Calculated properties

1. bare Ru(0001), surface Ru atom (bonded to 9 Ru, and to 2 C and Mo of the adsorbate; 0.2 Å above the adsorbate-free surface's top heavy atom; one of 2 alike) beside reacted Mo(C6H6)2 (split into C12H10Mo (on Ru) and 2 × H (on Ru)), coverage 0.99 per nm²: r2SCAN ΔSCF on r2SCAN+rVV10 geometries (remark: its lab check passed, but had no case like this; other products may be lower) BE(Ru 3d5/2) relative to the Fermi edge with single-line experimental calibration 279.75 eV, XPS chemical shift of Ru 3d5/2 from the substrate component -0.25 eV, Ru 3d5/2 core-level shift excluding final-state screening, relative to the same line of the substrate -0.26 eV, core-hole screening contribution to the Ru 3d5/2 BE shift relative to the substrate signal 0.01 eV
2. bare (110) face of RuAl, surface Ru atom (bonded to H, 6 Al and 4 Ru, and to 2 C of the adsorbate; 0.2 Å above the adsorbate-free surface's top heavy atom) beside intact adsorbed acetylacetone (enol), surface coverage 1.00 nm⁻²: r2SCAN ΔSCF on r2SCAN+rVV10 geometries (remark: its lab check passed, but had no case like this; its calibration, in a metal, may not carry over) BE(Ru 3d5/2) relative to the Fermi edge with single-line experimental calibration 278.91 eV